DFT results

formula & symmetry & theory & remark & orientationally averaged effective hole mass (harmonic average) [m₀] \\
\hline
monoclinic SrHfP$_2$O$_8$ & C2/m & PBEsol+U & doubtful & 4.742 \\
monoclinic LiHgBr$_3$ (lithium mercury bromide) & C2/m & rVV10 & - & 1.018 \\